With rev-vdW-DF2, we obtain for Ta substituting for Hf (site 2 of 2) in Hf4GaSnN2 (P-6m2) (1 in 16) (remark: doubtful: it includes the strain energy of another functional's geometry) a ΔE_sub of 1.14 eV.
Calculations on MgCd4S3Se2 (No. 1) with PBEsol yield a computed largest energy gap near the Fermi level of 1.084 eV and a computed ε(lowest unoccupied) − ε(highest occupied) of 1.084 eV.
Calculations on BeCN2 (No. 119) with HISS yield a computed direct band gap of 6.245 eV.
With r2SCAN+rVV10, we obtain for CuMoO4 (Cmcm) a maximum local spin moment of 0.710 μB.
With PBEsol, we obtain for a (1 0 0) slab of WCrB2 (tungsten chromium boride) (No. 109) (4.5 Å thick film) a surface formation energy of 4.15 J/m^2.
With PBEsol, we obtain for a (1 1 0) slab of LaScPd2 intermetallic (No. 123) (7.2 Å thick film) a surface formation energy of 1.01 J/m^2.
Calculations on a neutral carbon vacancy (Vac_C) (next to 5 Ti and 1 V) in Ti2VC2 (titanium vanadium carbide) (No. 12) (relative to the pure elements, supercell of 30 atoms) with r2SCAN yield a formation energy E_f of 2.26 eV.
Calculations on the (10-10) surface of InGeO3 (P-31m) (18.5 Å film) with r2SCAN-L yield an EA of 4.04 eV.
Calculations on barium incorporated on the hafnium sublattice (Ba_Hf) in scheelite-type HfGeO4 (site fraction 1/4) with LDA yield a total spin moment m_s of the cell of 2 μB and a maximum local spin moment of 0.221 μB.
With HSE06, we obtain for Sr2SiF8 (No. 12) a minimum atomic pair distance r_min of 1.654 Å.
Calculations on Cs3RbBr4F4 (No. 38) with PBEsol yield a static dielectric constant ε_0 of 10.2.
With r2SCAN, we obtain for MgLa2Zn (P4/mmm) an a of 3.833 Å and a lattice parameter c of 7.852 Å.
With r2SCAN, we obtain for a neutral tantalum vacancy (V_Ta) (site 1 of 2) in Ta2NbWSi8 (tantalum niobium tungsten silicide) (No. 10) (relative to the pure elements, supercell of 24 atoms) a formation energy E_f of 4.58 eV.
With r2SCAN+D3(BJ)-ATM, we obtain for barium incorporated on the cesium sublattice (Ba_Cs) in Cs2ZrBr5I (No. 107) (site fraction 1/8) a total spin moment m_s of the cell of 1 μB and a maximum local spin moment of 0.282 μB.
With HSE03, we obtain for In2GaAlS6 (indium gallium aluminum sulfide) (No. 15) a computed direct band gap of 2.117 eV.
With EV93, we obtain for Cu2ZrF8 (copper zirconium fluoride) (No. 97) a total magnetic moment per atom of 0.18 μB/atom.
Calculations on a neutral tin vacancy (V_Sn) in Ba3SnS4 (barium tin sulfide) (No. 25) (relative to the pure elements, supercell of 32 atoms) with PBEsol yield a formation energy E_f of 0.83 eV.
With TASK, we obtain for scandium incorporated on the niobium sublattice (Sc_Nb) in L10 NbIr (site fraction 1/16) a near-Fermi-level density of states (DOS, window half-width ≈ 0.4 eV) of 0.756 states/eV per atom.
With PBEsol, we obtain for vanadium incorporated on the nickel sublattice in trirutile NiTa2O6 (site fraction 1/4) a ΔE_sub of -2.99 eV.
With r2SCAN+rVV10, we obtain for Cr3Mn3Te8 (chromium manganese telluride) (No. 166) a near-Fermi-level density of states (DOS, window half-width ≈ 0.4 eV) of 0.220 states/eV per atom, a spin polarization around the Fermi energy of 99.58 % and a maximum local spin moment of 4.396 μB.
With HISS, we obtain for Sc6IrTe2 (scandium iridium telluride) (No. 157) a near-Fermi-level density of states (DOS, window half-width ≈ 0.4 eV) of 0.695 states/eV per atom.
With r2SCAN, we obtain for a (0 0 1) slab of WRh3 intermetallic (No. 59) (4.7 Å thick film) a computed energy band gap of 0.00 eV.
Calculations on barium incorporated on the lanthanum sublattice (Ba_La) in LaCuHf2N4 (lanthanum copper hafnium nitride) (No. 63) (site fraction 1/6) with r2SCAN+D3(BJ)-ATM yield a ΔE_sub of 2.70 eV.
With r2SCAN+rVV10, we obtain for SnGeSe2 (No. 14) an a of 7.919 Å, a cell length b of 4.579 Å, a lattice parameter c of 11.29 Å, a calculated density of 5.669 g/cm^3, an average nearest-neighbour interatomic distance of 2.608 Å and a ∠(a, c) of the conventional cell of 91.05 degrees.